formula & symmetry & system & functional & remark & isotropic hf interaction constant a of ⁶⁹Ga [MHz] & anisotropic part (A∥ − a_iso)/2 of the ⁶⁹Ga hyperfine interaction [MHz] \\
\hline
monoclinic InGaZnO4 & P2/m & F–F defect pair (F(O)–F(i)), Ga and Zn ordered in rows, charge +1, spin 1/2, on the O site with 2 Ga and 2 Zn at a mean 1.99 Å, about C1 symmetry, nucleus: Ga with 5 O at 1.89 to 2.09 Å, 3.5 Å from the atom with the most spin & r2SCAN on HSE06 geometries & the isotropic part lacks core polarization; in a test radical the isotropic part was over 25% off the all-electron value & -58.3 & 1.58 \\
cubic GaAs & - & interstitial C atom (C(i)), charge +1, spin 1/2, about C2v symmetry, nucleus: Ga with 1 C at 1.90 Å and 2 As at 2.36 Å, 1.9 Å from the atom with the most spin & DD-PBE0 on HSE06 geometries & the isotropic part lacks core polarization & -96.6 & -0.96 \\
β-Ga2O3 & C2/m & C on O's site next to interstitial H, charge 0, spin 1/2, on the O site with 3 Ga at a mean 1.91 Å, about Cs symmetry, nucleus: Ga with 3 O at 1.84 to 1.88 Å and 1 C at 1.91 Å, 1.91 Å from the atom with the most spin & DD-PBE0 on HSE06 geometries & this charge is never the stable one; the isotropic part lacks core polarization & -148 & 3.34 \\
wurtzite GaN & - & Mn-on-Ga substitution (Mn(Ga)), charge +2, spin 1, about C3v symmetry, nucleus: Ga with 4 N at 1.94 to 1.96 Å, 5.53 Å from the atom with the most spin, mean of 3 alike & r2SCAN on HSE06 geometries & the isotropic part lacks core polarization; in a test radical the isotropic part was over 25% off the all-electron value & 2.22 & 0.14 \\
α-quartz SiO2 & P3221 & Ga-on-Si substitution (Ga(Si)), charge +1, spin 1, about C1 symmetry, nucleus: Ga with 4 O at 1.74 to 1.93 Å, part of the defect, 1.89 Å from the atom with the most spin & r2SCAN on HSE06 geometries & HSE06, which gave the structure, may spread the hole too far; the isotropic part lacks core polarization; in a test radical the isotropic part was over 25% off the all-electron value & -77.6 & 1.48 \\
rutile SnO2 & P42/mnm & Ga-on-Sn substitution (Ga(Sn)), charge +1, spin 1, about C2v symmetry, nucleus: Ga with 6 O at 1.90 to 2.21 Å, part of the defect, 2.21 Å from the atom with the most spin & DD-PBE0 on HSE06 geometries & the isotropic part lacks core polarization & -27.0 & 0.63 \\
zinc-blende GaP & F-43m & O on P's site, charge 0, spin 1/2, about C3v symmetry, nucleus: Ga with 1 O at 2.00 Å and 3 P at 2.36 to 2.40 Å, 3.74 Å from the atom with the most spin, mean of 3 alike & DD-PBE0 on HSE06 geometries & the isotropic part lacks core polarization & 73.5 & 6.38 \\